Computed values

| formula | space group | theory | maximum long-time d-shell magnetic moment in the paramagnetic phase [Bohr magnetons] | maximum short-time (τ = 0) d-shell moment [Bohr magnetons] | mass enhancement m*/m |
|---|---|---|---|---|---|
| Ta5Ru | C2/m | PBEsol+DMFT | 0.050 | 1.509 | 1.013 |